tetragonal PtCu [P4/mmm] by revPBE (remark: doubtful: the cell and its end members may not have kept one structure) => alloy formation energy referenced to the Fm-3m phases of copper and platinum -120.6 meV per atom